Simulation summary

## alpha-Al₂O₃ (space group #167), (C_{O} + N_{O}) complex, charge state +3
r2SCAN results
remark: such values missed their lab check, which had only other elements
Al 2p binding energy shift relative to defect-free bulk in the initial-state approximation (single atom 1.9 Å from the defect centre): 1.62 eV
initial-state Al 2p ΔBE referenced to the defect-free host (1 atom, distance to defect center 2.4 Å, algebraic minimum over 2 nonequivalent sites at that distance): 1.38 eV
initial-state chemical shift of the aluminum 2p binding energy, referenced to the perfect lattice, for the atom with the higher value of 2 distinct kinds lying 2.4 Å from the centre of the defect: 1.74 eV
initial-state Al 2p ΔBE referenced to the defect-free host (1 atom, distance to defect center 2.6 Å, algebraic minimum over 2 nonequivalent sites at that distance): 1.12 eV
initial-state chemical shift of the aluminum 2p binding energy, referenced to the perfect lattice, for the atom with the higher value of 2 distinct kinds lying 2.6 Å from the centre of the defect: 1.29 eV
Al 2p binding energy shift relative to defect-free bulk in the initial-state approximation (single atom 3.0 Å from the defect centre): 1.26 eV